DFT results

crystal; space group; case; theory; remark; result
CuInSe2; R-3m; +3% biaxial strain in the (0001) plane, other dimensions held; HISS; -; "energy difference ΔE with respect to the unstrained lattice 18.73 meV/atom; mean in-plane stress (negative in compression) 4.620 GPa"
AlB2-type CrB2; P6/mmm; +2% biaxial strain in the (0001) plane, other dimensions held; MACE-MPA-0 (machine-learned potential); -; "energy difference ΔE with respect to the unstrained lattice 13.42 meV/atom; mean in-plane stress (negative in compression) 13.87 GPa"
intermetallic Au3Cu; Pmmn; +0.8% (001) biaxial strain; SevenNet-l3i5 (machine-learned potential); -; "energy difference ΔE with respect to the unstrained lattice 0.753 meV/atom; mean in-plane stress (negative in compression) 0.892 GPa"
TiO2(B); -; +0.5% [100] uniaxial strain; PBEsol; -; "energy difference ΔE with respect to the unstrained lattice 0.155 meV/atom; uniaxial stress (+ tensile, − compressive) 1.010 GPa"
intermetallic NdNi4Cu; Cmmm; +1.5% (001) biaxial strain; PET-OMat-S (machine-learned potential); -; "energy difference ΔE with respect to the unstrained lattice 4.602 meV/atom; mean in-plane stress (negative in compression) 3.391 GPa"
Sn3SeTe2; P-3m1; +1% [0001] uniaxial strain; LAK; -; "energy difference ΔE with respect to the unstrained lattice 0.477 meV/atom; uniaxial stress (+ tensile, − compressive) 0.474 GPa"
CuAgHgSnTe4; I-4; +1.5% (001) biaxial strain; r2SCAN; -; "energy difference ΔE with respect to the unstrained lattice 3.100 meV/atom; mean in-plane stress (negative in compression) 1.108 GPa"
intermetallic Ti6W5Al; Immm; -1.5% [100] uniaxial strain; PET-OMat-S (machine-learned potential); -; "energy difference ΔE with respect to the unstrained lattice 1.012 meV/atom; uniaxial stress (+ tensile, − compressive) -1.298 GPa"
intermetallic Mn4Co8ZnIn3; Pm-3m; +1% (110) biaxial strain; PET-OMat-S (machine-learned potential); -; "energy difference ΔE with respect to the unstrained lattice 2.090 meV/atom; mean in-plane stress (negative in compression) 2.568 GPa"
InGaZnO4 (indium gallium zinc oxide); R3m; +1.5% (10-10) biaxial strain; r2SCAN; -; "energy difference ΔE with respect to the unstrained lattice 3.882 meV/atom; mean in-plane stress (negative in compression) 3.652 GPa"
BaZnO2; P3121; -2.4% biaxial strain in the (10-10) plane; rigid-ion Morse (force field); -; "energy difference ΔE with respect to the unstrained lattice 6.221 meV/atom; mean in-plane stress (negative in compression) -2.414 GPa"
intermetallic RuRhCo6; Pmm2; +2% (001) biaxial strain; PBEsol; doubtful; energy difference ΔE with respect to the unstrained lattice 11.97 meV/atom
Sn4Se3SC4N4F4; Pm; +1.5% biaxial strain in the (001) plane; r²SCAN+rVV10; -; "energy difference ΔE with respect to the unstrained lattice 0.802 meV/atom; mean in-plane stress (negative in compression) 0.506 GPa"
Pb5SnZnSe7 (lead tin zinc selenide); R3m; +2% [0001] uniaxial strain; PET-OMAD-S (machine-learned potential); -; "energy difference ΔE with respect to the unstrained lattice 1.324 meV/atom; uniaxial stress (+ tensile, − compressive) 0.826 GPa"
intermetallic W2Co3Ni3; R32; (0001) in-plane biaxial strain of +2.25%, no out-of-plane cell relaxation; EAM (force field); -; "energy difference ΔE with respect to the unstrained lattice 15.21 meV/atom; mean in-plane stress (negative in compression) 8.091 GPa"
intermetallic Ag12CuAu; Cmmm; -1% [100] uniaxial strain; EAM (force field); -; "energy difference ΔE with respect to the unstrained lattice 0.262 meV/atom; uniaxial stress (+ tensile, − compressive) -0.499 GPa"
W3Mo2; Fmmm; +1.5% uniaxial strain along [001]; MS2; doubtful; energy difference ΔE with respect to the unstrained lattice 3.853 meV/atom
MgInSnSb (magnesium indium tin antimonide); P4mm; +1.5% [001] uniaxial strain; r2SCAN; -; "energy difference ΔE with respect to the unstrained lattice -0.223 meV/atom; uniaxial stress (+ tensile, − compressive) -0.176 GPa"
NiGe2; Cmce; +2% biaxial strain in the (010) plane; PBEsol; doubtful; energy difference ΔE with respect to the unstrained lattice 8.559 meV/atom
Hf3ZrNi4Ga2Sb2; C2; uniaxial [001] strain of +2.4%, laterally clamped; r2SCAN; -; "energy difference ΔE with respect to the unstrained lattice 7.587 meV/atom; uniaxial stress (+ tensile, − compressive) 5.727 GPa"
orthorhombic Bi2Se3; Pnma; -0.75% biaxial strain in the (001) plane; GFN1-xTB (tight binding); doubtful: it relaxed to a cell whose proportions differ from the given one's by over 8%; "energy difference ΔE with respect to the unstrained lattice 0.857 meV/atom; mean in-plane stress (negative in compression) -0.715 GPa"
intermetallic RhNi7; Fm-3m; -1.6% (001) biaxial strain; PBEsol; -; "energy difference ΔE with respect to the unstrained lattice 5.577 meV/atom; mean in-plane stress (negative in compression) -5.045 GPa"
intermetallic TaNbPd; P4/nmm; -1.5% (001) biaxial strain; PET-OMat-S (machine-learned potential); -; "energy difference ΔE with respect to the unstrained lattice 6.536 meV/atom; mean in-plane stress (negative in compression) -4.098 GPa"
Cs6TeSO8F2; F-43m; -3% biaxial strain in the (111) plane; r2SCAN; -; "energy difference ΔE with respect to the unstrained lattice 7.297 meV/atom; mean in-plane stress (negative in compression) -1.467 GPa"
In3Ga4Sb3As4; R3m; -1% (10-10) biaxial strain; PBEsol; -; "energy difference ΔE with respect to the unstrained lattice 2.010 meV/atom; mean in-plane stress (negative in compression) -1.123 GPa"
C6Cl2N2S4; P21/c; -1.2% (001) biaxial strain; rVV10; -; "energy difference ΔE with respect to the unstrained lattice 0.460 meV/atom; mean in-plane stress (negative in compression) -0.387 GPa"
HTT La2NiO4; -; +2% (001) biaxial strain; MACE-MPA-0 (machine-learned potential); -; "energy difference ΔE with respect to the unstrained lattice 7.126 meV/atom; mean in-plane stress (negative in compression) 4.065 GPa"
Mo3WTe8; Imm2; -2.4% uniaxial strain along [100]; rev-vdW-DF2; doubtful: two programs disagree under rev-vdW-DF2; energy difference ΔE with respect to the unstrained lattice 5.972 meV/atom
NbIr; P4/mmm; -1.6% biaxial strain in the (100) plane; vdW-DF3-opt2; doubtful; energy difference ΔE with respect to the unstrained lattice 13.94 meV/atom
Pt5CuP; P4/mmm; +0.75% biaxial strain in the (001) plane; PET-MAD-S 1.6 (machine-learned potential); -; "energy difference ΔE with respect to the unstrained lattice 1.695 meV/atom; mean in-plane stress (negative in compression) 2.415 GPa"
In5Ga2AlN8 (indium gallium aluminum nitride); P3m1; +3.38% [1-100]/[11-20] shear strain; GFN1-xTB (tight binding); -; "energy difference ΔE with respect to the unstrained lattice 2.015 meV/atom; tangential stress 1.173 GPa"
SrPbCu4O6 (strontium lead copper oxide); C2/m; -1.5% [100] uniaxial strain; GAM; -; "energy difference ΔE with respect to the unstrained lattice 1.583 meV/atom; uniaxial stress (+ tensile, − compressive) -2.197 GPa"